When a Cl atom (bonded to Si and Co of the surface) of reacted SiH2Cl2 (split into ClH2Si (on Co and Si) and Cl (on Co and Si)) on clean Si-Co-Si trilayer-terminated CoSi2(111) (surface concentration Γ = 0.91 nm⁻²) is calculated with r2SCAN+rVV10 (remark: other products may be lower), the d(Cl–Si_surf) is 2.18 Å, the d(Cl–Co_surf) is 2.36 Å and the z − z(top heavy atom of the adsorbate-free surface) is 1.7 Å.

We ran r2SCAN ΔSCF on r2SCAN+rVV10 geometries on a C atom (in C8H10O2Ru; bonded to 3 C and Ru; one of 2 alike) of the adsorbed product of the step Ru(dmbd)(CO)3 → Ru(dmbd)(CO)2* + CO* (dmbd = 2,3-dimethylbutadiene) on bare (111)-oriented rhodium surface (surface concentration Γ = 1.01 nm⁻²) (remark: its lab check passed, but had no case like this; the product may have lower forms; a charge-transfer final state, so the main line may lie higher) and found that its C 1s XPS peak position on a Fermi-referenced binding-energy scale calibrated with one measured line is 284.44 eV.

When MoCl5 on bare alpha-Al2O3(0001) (coverage 0.73 per nm², reacted: split into MoCl4 (on Al and O) and Cl (on Al), 1 Mo-Cl bond opened) is calculated with rev-vdW-DF2//r2SCAN+rVV10 (remark: not checked against measurements; other products may be lower), the reactive adsorption energy from the gas (negative if exothermic) is -2.86 eV.

When the Mn_Sn defect in α-tin monoxide is calculated with DD-RSH-CAM, the minimum Mn–O interatomic distance in charge state 0 is 2.11 Å and the Δr(Mn) from the lattice site, q = 0 is 0.32 Å.

When an In atom (bonded to 4 O; to 5 O without the defect; 2.40 Å from the defect) at an O vacancy holding two H (charge 0; as two H on metals; the missing O was bonded to 2 In and 2 Zn; nearest metals Zn at 1.9 Å, Zn at 2.3 Å, In at 2.4 Å, In at 2.6 Å and Zn at 2.7 Å) in amorphous In-Zn oxide (In:Zn = 1:3) is calculated with HSE06 on r2SCAN geometries (remark: such values missed their lab check, which had only other elements; a learned potential made the glass; includes a lasting rearrangement of the glass), the indium-115 quadrupolar coupling C_Q is -165 MHz.

We ran harmonic transition-state theory on r2SCAN+rVV10//rev-vdW-DF2 on the bond scission of adsorbed HCO that gives CH* and O* on iridium (111) (remark: the same calculation in rev-vdW-DF2 missed its lab check on barriers) and found that its log10 of the forward rate coefficient in s⁻¹ at 200 °C is -2.5, its log10 of the forward rate coefficient in s⁻¹ at 300 °C is 0.1, its log10 of the forward rate coefficient in s⁻¹ at 400 °C is 2.0 and its base-10 logarithm of the per-site reverse rate constant in s⁻¹ at 300 °C and unit coverages is -2.9.

We ran transition-state theory on r2SCAN+rVV10 on tricarbonyl(trimethylenemethane)ruthenium adsorbed on a full inhibitor layer of methanethiol (bound by MeSH → CH3S* + ½ H2; 6.1 per nm²), less one molecule per cell, on bare Cu(111) (1.48 nm² cell, gas at 10 Pa) (remark: not checked against measurements; with estimated vibrations) and found that its log10 θ_mol,eq (fractional, non-reactive) at 250 °C is -6.6.

When SiH(NMe2)3 adsorbed on bare Cu2O(111) (coverage 0.81 per nm², reacted: split into SiC6H18N3 (on Cu and O) and OH (with O from the surface, unbound), 1 Si-H bond opened) is calculated with rev-vdW-DF2//r2SCAN+rVV10 (remark: not checked against measurements; other products may be lower), the reactive adsorption energy from the gas (negative if exothermic) is -2.54 eV.

When the gas-phase dissociation Zr(NCO)(OMe)3⁺ → Zr(OMe)3 + NCO⁺ is calculated with ωB97M-V//ωB97X-D3(BJ) (remark: not checked against measurements), the D(0 K) is 7.46 eV.

We ran CCSD(T)//ωB97X-D3(BJ) on the reaction HfF3(NH2)(g) → HfF2(NH2)(g) + F(g) (remark: not checked against measurements) and found that its energy required to break the bond at T = 0 K is 6.93 eV.

We ran r2SCAN + dilute-defect thermodynamics on the Ni_i defect in Ni5Al3 in Cmmm, orthorhombic (axes labelled so that a is shorter than b) (remark: not checked against measurements; a host atom left its site as it relaxed; may not be converged with the cell's size) and found that its effective defect formation energy in the stoichiometric compound at low temperature is 3.85 eV.

We ran rev-vdW-DF2//r2SCAN+rVV10 on the reaction [C5H14NSi]* + Hf(OiPr)4 → OiPr* + [C5H14NSi]Hf(OiPr)3* (Hf(OiPr)4 = tetraisopropoxohafnium) at a full inhibitor layer of (dimethylamino)trimethylsilane (bound by SiMe3(NMe2) → SiC5H14N* + ½ H2; 2.0 per nm²) on W (110), bare (1.48 nm² periodic slab model) (remark: not checked against measurements) and found that its energy of the transition state with respect to the separated reactants is 1.84 eV, its surface reaction barrier starting from the adsorbed state is 2.56 eV and its ΔE_r for forming the adsorbed products from the non-interacting reactants is 0.38 eV.

We ran hybrid DFT (HSE06) on an O vacancy with added H and OH near the interface of HfO2/SiO2 on Si0.75Ge0.25(001) strained to Si (at a depth of 0.1 Å in a-SiO2 from interface 1, its boundary with the upper Si0.75Ge0.25(001) surface) (remark: one site in one model; a lower structure may be missing; not checked against measurements) and found that its binding energy (positive if bound) relative to a free H atom and a free OH radical (charge 0 before and after) is 5.95 eV, its binding energy (positive if bound) relative to a free H atom and a free OH radical (Fermi level at the VBM of Si0.75Ge0.25) is 5.95 eV, its binding energy (positive if bound) relative to a free H atom and a free OH radical (Fermi level at mid-gap of Si0.75Ge0.25) is 5.95 eV and its binding energy (positive if bound) relative to a free H atom and a free OH radical (Fermi level at the CBM of Si0.75Ge0.25) is 5.95 eV.

When the reaction Sc(N(CH3)2)3* + H* → Sc(N(CH3)2)2* + HN(CH3)2* on Al/Sc-terminated Al3Sc(111) is calculated with harmonic transition-state theory on RPBE//rev-vdW-DF2 (remark: the saddle is only one stage's, and another may be higher; DFT didn't follow the whole path), the log10 of the forward rate constant in site⁻¹ s⁻¹ at 200 °C and unit coverages is 4.0, the log10 of the forward rate constant in site⁻¹ s⁻¹ at 300 °C and unit coverages is 5.7, the log10 of the forward rate constant in site⁻¹ s⁻¹ at 400 °C and unit coverages is 7.0 and the base-10 logarithm of the per-site reverse rate constant in s⁻¹ at 300 °C and unit coverages is 7.0.

We ran PBE0-D3(BJ)//ωB97X-D3(BJ) on the electron-impact fragmentation of SiH2FBr gas into the cation SiHFBr⁺ and the atomic anion H⁻ (remark: not checked against measurements) and found that its thermochemical threshold E_th(0 K) is 11.16 eV.

We ran ωB97M-V//ωB97X-D3(BJ) on gaseous [MgF2]2 (name: magnesium difluoride dimer) and found that its change in cation energy upon geometry optimization from the neutral structure is -1.15 eV and its anion energy at the rearranged equilibrium geometry minus that at the neutral geometry is -0.78 eV.

When an O atom (bonded to 4 Zn; 3.44 Å from the defect) at an O vacancy (charge 0; the missing O was bonded to 1 Ga and 2 Zn; nearest metals Ga at 1.6 Å, Zn at 1.7 Å, Zn at 2.4 Å, Zn at 2.8 Å and Zn at 2.8 Å) in a-GaZnO (Ga:Zn = 1:5) is calculated with LAK on r2SCAN geometries (remark: such values missed their lab check; a learned potential made the glass), the ¹⁷O quadrupolar coupling constant C_Q is -2.23 MHz.

When a cluster of 5 Au atoms on the bare MgO(100) surface (adsorbed without reacting with the surface) is calculated with rev-vdW-DF2 (remark: the same calculation in r2SCAN+rVV10 missed its lab check; the program warned about an electronic state; the flat form isn't level), the energy of the heaped or upright form less the flat-lying form is -0.23 eV.

When the dissociation of gaseous Ir(SiH3)(CO)2 into Ir(SiH3)(CO) and CO is calculated with CCSD(T)//ωB97X-D3(BJ) (remark: not checked against measurements), the energy required to break the bond at T = 0 K is 1.92 eV.

We ran RPBE + transition-state theory with r2SCAN vibrations on the Si monovacancy on the Ca termination of CrB-type CaSi(010) (unreconstructed, termination with the lowest surface energy) (remark: the same calculation in r2SCAN missed its lab check on pure metals' adatoms; uses lower magnetic states in which it wasn't relaxed) and found that its base-10 logarithm of the defect diffusion coefficient (cm²/s) parallel to [001] at 300 °C is -17.5, its log₁₀ δD (surface mass transport, cm³/s, 100 °C, along [001], stoichiometric) is -47.2, its log₁₀ δD (surface mass transport, cm³/s, 300 °C, along [001], stoichiometric) is -33.8 and its log₁₀ δD (surface mass transport, cm³/s, 400 °C, along [001], stoichiometric) is -30.1.

We ran DFT (r2SCAN) on In,Nb co-doped antipolar orthorhombic Pbca Hf0.5Zr0.5O2 with 12.5% In and 12.5% Nb on the cation sites (zero pressure, one Hf12Zr12In4Nb4O64 SQS) (remark: not checked against measurements) and found that its short lattice constant of the pseudocubic cell is 5.014 Å, its intermediate pseudo-cubic cell parameter is 5.078 Å and its maximum pseudocubic lattice parameter is 5.239 Å.

We ran r2SCAN with HSE06 band edges on the Zn_i defect in beta-silicon nitride in P63/m, hexagonal (remark: a lower state may be missing) and found that its ZPL energy for hole capture by the 0 charge state is 3.05 eV, its relaxation energy E_rel (hole capture, initial charge 0) is 0.87 eV, its average phonon energy ⟨ħω⟩ for hole trapping at a defect of charge 0 is 74 meV, its classical barrier for nonradiative hole capture in charge state 0 is 1.35 eV and its emission linewidth at 300 K for hole capture by the 0 charge state is 0.63 eV.

When the reaction HF* → F* + H* on Al/Ir-terminated IrAl(110) is calculated with r2SCAN+rVV10//rev-vdW-DF2 (remark: not checked against measurements), the energy change of the surface reaction, each species adsorbed on its own is -1.03 eV.

We ran ωB97M-V//ωB97X-D3(BJ) on the gas-phase dissociation BF3(SMe2)⁻ (in loosely held pieces) → BF3⁻ + Me2S (remark: not checked against measurements) and found that its D(0 K) is 1.32 eV.